Crystal, Space group, Functional, Heat of formation [eV/atom]
YZr2N3, P-3m1, r²SCAN, -1.97
CrCoNi2, P4/mmm, r²SCAN, 0.12
K2PtS2, Cmc2_1, r2SCAN+SOC, -1.11
ordered Ga0.4Al0.6P, I-4m2, r²SCAN, -0.66